[HSE06 ΔSCF on r2SCAN geometries] a-InGaZnO (In:Ga:Zn = 10:1:1), O atom (of a hydroxyl; neighbours In at 2.24 Å (which has 6 O), In at 2.32 Å (3 O), In at 2.38 Å (6 O); H at 0.984 Å; 0.98 Å from the defect) at interstitial H (charge -1; as a hydroxyl; nearest metals In at 2.4 Å, In at 2.5 Å, In at 2.6 Å, In at 2.9 Å and In at 3.1 Å) (remark: a learned potential made the glass; it may ionize in a larger cell; metals trap two of the electrons, and in HSE06 such forms are almost never as stable as charge +1; without the cell's charged background, about 0.2 eV higher per unit of positive charge): O 1s BE shift vs. mean O BE of the defect-free film = 1.15 eV
[HISS] N dangling bond (backed by two Si) near the interface of Si3N4 on Si(111), distance from interface 1 into the amorphous Si3N4: 0.8 Å (remark: one site in one model; the glass itself may hold the carrier; the same calculation in HSE06 missed its lab check): energy of the 0/-1 charge transition level above the valence-band maximum of silicon = 0.29 eV
[r2SCAN ΔSCF on r2SCAN+rVV10 geometries] hydroxylated monoclinic HfO2(-111), with 2.3 terminal OH and 2.3 bridging OH per nm², C atom (bonded to 3 H and N; one of 3 alike) of intact adsorbed Hf(NEtMe)4, coverage 0.76 per nm² (remark: not checked against measurements): ΔBE(C 1s) relative to C bonded to 3 H and 1 N in Hf(NEtMe)4(g) = -0.51 eV, C 1s BE shift due to initial-state effects, relative to C coordinated by 3 H and N in gas-phase TEMAH = 0.34 eV, final-state contribution to the C 1s core-level shift relative to C bonded to 3 H and N in gas-phase Hf(NEtMe)4 = -0.85 eV
[r2SCAN] Cl on O's site in amorphous InGaZnO4 of low density (4.75 g/cm³), charge +1, as a chloride ion, with Cl bonded to Ga at 2.40 Å, In at 2.49 Å, In at 2.77 Å (remark: a learned potential made the glass): harmonic frequency of the defect's highest localized mode with the host clamped = 290 cm^-1, AIM charge q(Cl) of that atom = -0.64 e
[DD-r2SCAN] ordered Hf0.5Zr0.5O2 in Pc, No. 7, hafnium vacancy, ordered phase of the alloy, minimum-energy defect configuration at each q (remark: not checked against measurements): lowest principal value of the force dipole tensor at defect charge q = -4, Fermi level at the top of the valence band (positive when it dilates the crystal) = 6.3 eV, intermediate principal value of the elastic dipole tensor (positive = expansive) for charge state -4, Fermi level at the VBM = 20.1 eV, maximum principal elastic dipole, charge -4, EF − E_VBM = 0 (positive for expansion) = 21.0 eV
[r2SCAN molecular dynamics] H-terminated Si(110) (one H per surface Si atom), recoil ejection of SiH from the surface, kick 25° from the outward normal at a random open azimuth to the group SiH as a whole, which has 3 Si-Si bonds to the surface and whose Si lies 1.22 Å below the highest atom, 1.25 nm² cell at 0 K (remark: not checked against measurements): residual outward E_trans of escaped SiH (est., E_recoil = 11.61 eV) = 0.72 eV
[PBEsol ΔSCF on r2SCAN+rVV10 geometries] gaseous N,N'-di-tert-butylacetamidine (HtBu-amd), N atom (bonded to 2 C), isolated molecule: vacuum-referenced N 1s core-level binding energy calibrated against one experimental peak = 402.72 eV, N 1s XPS peak shift in binding energy, referenced to N with 3 bonded H neighbours in NH3 vapour = -2.80 eV
[r2SCAN] N dangling bond (backed by three Al) with added H near the interface of Al2O3 on Al0.25Ga0.75N(0001), 1.3 Å deep in Al0.25Ga0.75N, interface 2, N-face (000-1) Al0.25Ga0.75N/Al2O3 (remark: one site in one model; a lower structure may be missing; not checked against measurements): detachment energy of hydrogen as a free atom, with the charge state staying at 0 = 4.78 eV, H BE w.r.t. isolated atom (Fermi level at Al0.25Ga0.75N VB maximum, positive = bound) = 4.62 eV, BE w.r.t. free H atom (positive = bound, midgap EF in Al0.25Ga0.75N) = 4.31 eV, binding energy relative to an isolated H atom with the Fermi level at the conduction band minimum of Al0.25Ga0.75N (positive = bound) = 2.87 eV
[rev-vdW-DF2 on r2SCAN+rVV10 geometries] one Mo atom on free-standing monolayer 1H-MoS2 with a 21.8° tilt boundary of pentagons and heptagons, with Mo-Mo bonds (remark: not checked against measurements; leaving the opening costs more): ΔE‡ for passage through the sheet, relative to the landing site = 0.53 eV
[r2SCAN+rVV10] surface-hydroxylated (0001) α-Al2O3 (areal density of bridging OH = 15.3 nm⁻²), surface O atom (bonded to H and Al, and to Al of the adsorbate; donating 2 H bonds to O; 0.2 Å above the adsorbate-free surface's top heavy atom) beside the adsorbed product of the step O-SiMe3* + AlMe3 → O-AlMe2* + SiMe4 (earlier: SiMe3(NMe2) binds at O-H and loses NMe2 as HNMe2), 0.73 nm⁻² coverage (remark: the product may have lower forms): oxygen–hydrogen bond length = 0.99 angstrom, oxygen–aluminum bond length = 1.88 angstrom, bond length between surface O and adsorbate Al = 1.89 angstrom, shortest donated H···O hydrogen-bond length = 1.83 angstrom
[r2SCAN+rVV10] ZrCl4/r-SnO2(110) (clean), undissociated, 0.78 molecules/nm² (remark: partly dissociated, with a bond stretched by over 18%; at best metastable, as a reacted form is lower in r2SCAN+rVV10): Bader charge on the adsorbate (net, positive for electron loss) = 0.09 e, ΔE_vac on adsorption = 0.56 eV
[harmonic transition-state theory on r2SCAN+rVV10//rev-vdW-DF2] bond scission in CHNH2* yielding CHNH* + H* on Si-terminated TiSi(210) (axes chosen so that b < c < a) (remark: the same calculation in rev-vdW-DF2 missed its lab check on barriers): log10(k1/s⁻¹), forward step, T = 200 °C = 0.6, log10(k1/s⁻¹), forward step, T = 300 °C = 2.8, log10(k1/s⁻¹), forward step, T = 400 °C = 4.4, log10 of the reverse rate coefficient in s⁻¹ per surface site at 300 °C, for unit coverages of the reacting species = 4.7
[scalar-relativistic LDA] isolated neutral Li–V diatomic system, lowest electronic state found, relative to the separated-atom limit (remark: not checked against measurements): interaction energy at a separation of 2.2 Å = -1.192 eV
[B2GP-PLYP-D3(BJ)//ωB97X-D3(BJ)] gas-phase dissociative electron attachment e⁻ + TaCl2(OMe) → TaCl2 + OCH3⁻ (remark: not checked against measurements; a ground state's spin is unsure): thermochemical threshold Eth(0 K) = 3.68 eV
[r2SCAN-D4//ωB97X-D3(BJ)] gas-phase oxidative addition Ru(CH3)Cp(CO) + Si2H6 → Ru(SiH3)2(CH3)Cp(CO) (remark: the same calculation in ωB97M-V missed its lab check on transition metals' reaction enthalpies): enthalpy change from reactants to products at 298 K = -183.2 kJ/mol
[harmonic transition-state theory on RPBE//rev-vdW-DF2] the reaction Al(C2H5)3I* + Cu* → Al(C2H5)2I* + Cu(C2H5)* on Al-terminated θ-CuAl2(001) (remark: the surface itself rearranges; the saddle is only one stage's, and another may be higher; DFT didn't follow the whole path; further bonds break past the saddle): log10 of the forward reaction rate per site in s⁻¹ at unit coverages and 200 °C = 5.7, log10 of the forward reaction rate per site in s⁻¹ at unit coverages and 300 °C = 6.9, log10 of the forward reaction rate per site in s⁻¹ at unit coverages and 400 °C = 7.8
[a collision-limit estimate on CCSD(T)//PBE0-D3(BJ)] gas-phase reaction SeI2 → SeI + I (remark: not checked against measurements; spin-orbit coupling is treated only roughly): upper bound on log10(k∞/s⁻¹) at 200 °C = -0.2, upper bound on log10(k∞/s⁻¹) at 300 °C = 2.6, upper bound on log10(k∞/s⁻¹) at 400 °C = 4.5
[ωB97X-D3(BJ)] gaseous GaMe2(StBu), name: (tert-butanethiolato)dimethylgallium: zero-point vibrational energy = 5.358 eV
[rev-vdW-DF2] β-Si3N4(0001) (NH2: 6.0 nm⁻², NH: 6.0 nm⁻²), band of the twist of NH2 bonded to Mo and Si (mixed with the wag of NH2 bonded to Mo and Si; one mode per cell) at the reacting site after the step Mo(CO)6 → Mo(CO)5* + CO, 1.5 nm² surface cell (remark: such values missed their lab check in r2SCAN+rVV10; the product may have lower forms): ν̃_harm = 1071 cm^-1
[PBE0-D3(BJ)//ωB97X-D3(BJ)] the gas-phase dissociation SiH3CH2SiH2Me → SiH2Me + CH2SiH3, parent molecule: 1,3-disilabutane (remark: not checked against measurements): bond dissociation energy at 0 K = 3.66 eV
[HSE06] AlAs, oxygen incorporated on the arsenic sublattice, minimum-energy configuration at every charge state (remark: not checked against measurements): acceptor level (0/-1) above Ev = 1.42 eV, pressure coefficient of the (0/-1) transition level relative to the valence band maximum = -20 meV/GPa, rate of change with pressure of EC − ET for the (0/-1) level = -1 meV/GPa
[ωB97M-V//ωB97X-D3(BJ)] gas-phase reaction MoOCl4 + SiH(OSiH3)3 → MoH(OSi(OSiH3)3)Cl4, second reactant: a molecular model of a hydride; surface modeled: silica: Eckart tunneling correction factor for the highest transition state at 100 °C = 1.1, Eckart tunneling correction factor for the highest transition state at 200 °C = 1, Eckart tunneling correction factor for the highest transition state at 300 °C = 1, Eckart tunneling correction factor for the highest transition state at 400 °C = 1
[LAK on r2SCAN geometries] a-InGaZnO (In:Ga:Zn = 4:1:1), In atom (bonded to 5 O and 1 H; to 6 O without the defect; 2.18 Å from the defect) at an O vacancy holding two H (charge 0; as two H on metals; the missing O was bonded to 3 In and 1 Ga; nearest metals In at 2.2 Å, In at 2.2 Å, In at 2.2 Å, Ga at 2.3 Å and In at 3.1 Å) (remark: such values missed their lab check, which had only other elements; a learned potential made the glass): nuclear quadrupole interaction constant C_Q(¹¹⁵In) = 132 MHz
[ωB97X-D3(BJ)] gas-phase Al(CH3)2Cl + Si2H6 silylation product complex before separation into Al(SiH3)(CH3)2 and SiH3Cl, multiplicity: singlet: distance between the Si and Cl atoms that become bonded in the reaction = 2.09 angstrom, silicon-chlorine bond order from Mayer analysis for the bond that the reaction forms = 0.99
[transition-state theory on HSE06-D3(BJ)//r2SCAN+rVV10] dried amorphous SiO2, with strained, exposed Si and 1.4 free OH per nm², reaction MoO2Cl2 → MoO2Cl2* (in which the surface's O-Si bond parts) at a full inhibitor layer of aniline (bound by aniline → C6H6N* + H*; 1.4 per nm²), 1.45 nm² cell, gas at 10 Pa (remark: not checked against measurements; one patch of a glass that a learned potential made; the product can fall back, so it assumes a further step that takes 1 s; the slab has a lower form; with estimated vibrations): log10 of the site-normalized net reaction rate in s⁻¹ at 250 °C, with competing channels neglected = -3.2, log10 of the site-normalized net reaction rate in s⁻¹ at 400 °C, with competing channels neglected = -5.7, log10 of the site-normalized net reaction rate in s⁻¹ at 550 °C, with competing channels neglected = -7.2
[rev-vdW-DF2] pristine W(110), ordered monolayer of the phosphonic acid C4H11O3P (R-PO(OH)2 → RPO3* + H2, R = butyl), coverage 4.72 molecules nm⁻², 1 per surface cell: total number of gauche linkages in the tails = 0 per cell, average number of bonds to the surface = 3 per molecule, average O–W bond length (molecule–surface) = 2.05 angstrom
[transition-state theory on r2SCAN+rVV10] organosilicate glass (SiCOH) with two methyl groups to three Si (modelled as Si27C18O45H54), reaction Si-CH3 + H2S → Si-SH + CH4 of one molecule with one Si-CH3 bond, at one 1.84 Å bond picked for a low product, with the attacked Si bonded to 3 O and 1 C, and the leaving C to 3 H and 1 Si at angles of 110°, 111° and 111° to the bond (remark: not checked against measurements; the glass is a bond-switching model; no tunnelling or back reaction): log10 prefactor (s⁻¹, incl. ZPE term, 900 °C) = 10.8
[r2SCAN-D4//ωB97X-D3(BJ)] the gas-phase dissociation ZrMeF → ZrF + CH3 (remark: not checked against measurements; a ground state's spin is unsure): bond dissociation energy at 0 K = 2.97 eV
[r2SCAN+rVV10] Zn_W point defect in suspended monolayer 2H-WS2 (remark: a lower bound, as the guest's own compounds aren't counted; not checked against measurements): uncharged-defect formation energy (W-rich, μ_Zn from bulk hcp Zn) = 5.06 eV, uncharged-defect formation energy (S-rich, μ_Zn from bulk hcp Zn) = 2.51 eV
[PBE0-D3(BJ)] gaseous BMe2(NMe2): molecular dipole = 1.20 D, HOMO level = -6.94 eV, calculated HOMO–LUMO gap = 6.73 eV, ZPE correction to the electronic energy = 423.2 kJ/mol, S°(298 K) = 372 J/(mol K), ω of the strongest IR band (harmonic) = 3013 cm^-1
[harmonic transition-state theory on RPBE//rev-vdW-DF2] the reaction Al(C2H5)3* + TiBr4* → Al(C2H5)3Br* + TiBr3* on Al-terminated γ-TiAl(110) (remark: may include the slab's own magnetism; the saddle is only one stage's, and another may be higher; DFT didn't follow the whole path): log10 of the reverse rate coefficient in s⁻¹ per surface site at 300 °C, for unit coverages of the reacting species = 7.9
[LC-ωPBE-D3(BJ)/SMD//B3LYP-D4] [Ga(OH)3-OSi(OH)3]⁻ + OH⁻ reaction (Ga–O bond cleavage, aqueous, cluster model of Ga silicate), hydrolysis reaction, 3 additional explicit waters, etchant concentration 1 mol/L (remark: this method missed its lab check; the change with temperature is unreliable; continuum solvation is poor at so high a charge; the metal has fewer neighbors than in many solids, so may react far more easily than its film; the metal may hold too few waters; ωB97M-V's barriers on metals are below measured ones; forms with a further bridge, which can be much lower, were left out): log₁₀(k_TST/s⁻¹) per bond (80 °C, [etchant] = 1 M) = 4.9